- rhombohedral intermetallic CoCu2Al4 (11-20) [No. 166], film thickness 5.5 Å: DFT (r2SCAN) calculated energy gap 0.00 eV
- trigonal gold indium antimonide AuInSb [No. 156], neutral Au vacancy defect, 27 atoms per supercell, pure elements as reference: optB86b-vdW (remark: doubtful: it includes the strain energy of another functional's geometry) defect formation enthalpy ΔHf 0.49 eV